[Zr(C10H12N2O8)(H2O)2]⁰(aq), dodecahedral, singlet, ligand bound by 2 amine N and 4 carboxyl O; ligand, in any protonation state: ethylenediaminetetraacetate by B3LYP-D4/C-PCM with 12 explicit outer waters → mean bond length from Zr to the ligand's carboxyl O 2.145 Å, mean bond length from Zr to the ligand's amine N 2.478 Å, mean bond length from Zr to water 2.280 Å, number of hydrogen bonds donated to the outer waters 4, number of hydrogen bonds accepted from the outer waters 9